DFT results

compound	symmetry	system	functional	remark	result
MnAl	Pm-3m	Sb substituting for Al, 1 in 16	v2-sregTM	-	DOS near E_F (about ±0.4 eV) 0.925 states/eV per atom; degree of spin polarisation around E_F -78.68 %; net μ_spin per cell 28.11 μ_B; largest local magnetic moment (spin contribution) 1.924 μ_B
triclinic ordered Sn0.3125Ge0.3125Si0.375	P1, #1	neutral Sn-on-Ge antisite (Sn_Ge) (site 1 of 5), 32-atom supercell, referenced to the pure elements	SCAN+rVV10	doubtful: it includes the strain energy of another functional's geometry	formation energy E_f 0.08 eV
monoclinic Ag4EuIn8	C2/m, #12	-	r²SCAN	-	DOS near E_F (about ±0.4 eV) 0.437 states/eV per atom; degree of spin polarisation around E_F 25.90 %; largest local magnetic moment (spin contribution) 6.976 μ_B
Pt2S3	R-3m	-	rMS-RPBEl	-	DOS near E_F (about ±0.4 eV) 0.226 states/eV per atom
orthorhombic Au4Ba3Cd2Mg2	Imm2, #44	-	PBEsol	-	calculated VBM–CBM gap 0.00 eV
cubic F6SrTi	Fm-3m, #225	-	r²SCAN	doubtful	harmonic mean of the directional hole effective masses 6.469 m₀
trigonal BaMnO6W	P312, #149	(11-20) face, 7.6 Å thick layer	PBEsol	-	surface energy γ 0.88 J/m2
Sc4Pt2AuAg	R-3m	-	MACE-MPA-0 (machine-learned potential)	-	bulk modulus B 100 GPa
tetragonal LaMgPd2Zn	I-4m2, #119	(100) face, 4.0 Å thick layer	r²SCAN	-	mean distance to the closest neighbouring atom 2.634 angstrom; slab thickness d between the centres of the outermost atoms 3.003 angstrom; shortest interatomic contact 2.532 angstrom
rhombohedral ordered In0.5Al0.5O	R-3m, #166	Ge replacing Al (Ge_Al), sublattice concentration 1/7	WC	doubtful: it includes the strain energy of another functional's geometry	substitutional energy 4.07 eV
orthorhombic Co4Ni3Ru	Pmmm, #47	neutral Co-on-Ru antisite (Co_Ru), supercell of 32 atoms	LDA	-	DOS near E_F (about ±0.4 eV) 1.464 states/eV per atom; degree of spin polarisation around E_F -30.86 %; net μ_spin per cell 30.83 μ_B; largest local magnetic moment (spin contribution) 1.697 μ_B
ScBi3Sb2Te9	P3m1	neutral Cu interstitial, 45-atom cell, from the pure elements	MACE-MPA-0+D3(BJ) (machine-learned potential)	-	formation energy E_f 0.28 eV
HgB4O7	Pmn21	Al substituting for B (site 2 of 2), 1 in 16	BLYP	doubtful: it includes the strain energy of another functional's geometry	substitutional energy -0.99 eV
hexagonal CuLaMg4	P-62m, #189	-	HSE06	-	DOS near E_F (about ±0.4 eV) 0.502 states/eV per atom
trigonal ordered GaTe0.125Se0.75S0.125	P3m1, #156	neutral Se vacancy (V_Se) (site 3 of 6), 48-atom supercell, referenced to the pure elements	MACE-MPA-0+D3(BJ) (machine-learned potential)	doubtful	formation energy E_f 2.90 eV
orthorhombic Ge2Rh5Si	Pbam, #55	(100) face, 8.1 Å thick layer	r²SCAN	-	vacuum work function 4.49 eV
monoclinic CdCs2O4Pb	P2/m, #10	-	PBEsol	-	shear sound speed (polycrystalline) 2.104 km s⁻¹; Debye temperature Θ_D from the average sound velocity 269.3 K
orthorhombic La4NiPt3	Pmm2, #25	-	HSE06	-	DOS near E_F (about ±0.4 eV) 0.634 states/eV per atom
tetragonal ordered In0.75Ga0.25Sb	P-4m2, #115	neutral interstitial Sb (Sb_i), 32-atom supercell, referenced to the pure elements	HSE06	doubtful: it includes the strain energy of another functional's geometry	formation energy E_f 3.29 eV
tetragonal ordered Ga0.25Al0.75N	P-4m2, #115	neutral Al vacancy (V_Al) (site 1 of 2), supercell of 32 atoms	r²SCAN	-	net μ_spin per cell 1 μ_B; largest local magnetic moment (spin contribution) 0.197 μ_B
Pt3TeS4Se	-	sheet	r²SCAN	doubtful	conduction band minimum below the vacuum level 3.98 eV
Zr6AlGaSe2	Amm2	-	r²SCAN	-	enthalpy of formation -0.80 eV/atom
In5AsSb4	C2/m	neutral In-on-Sb antisite (site 1 of 2), 30-atom cell	PBEsol	-	average nearest-neighbor outward relaxation at the defect site 0.091 angstrom; max. displacement of host atoms 0.121 angstrom
K2MoO3S	C2/m	neutral Mo interstitial, 28-atom cell	HSE06	doubtful: two programs disagree under PBEsol	largest local magnetic moment (spin contribution) 1.262 μ_B